Formula & Symmetry & Theory & Remark & Mixing enthalpy with respect to C2/m Ta$_{2}$SnO$_{6}$ and C2/m Nb$_{2}$SnO$_{6}$ [meV/atom] \\
\hline
TaNbSnO$_{6}$ & Cm & BLYP & doubtful: the cell and its end members may not have kept one structure & -2.153 \\